First-principles data

cubic MgCd3O4 (Pm-3m) by DFT-PBEsol (remark: doubtful: the cell and its end members may not have kept one structure) => mixing enthalpy with respect to Fm-3m MgO and Fm-3m CdO 87.77 meV/atom